Computed values

r2SCAN meta-GGA gives GaZr3N2 (space group P63/mmc) a volume per atom of 15 A^3/atom.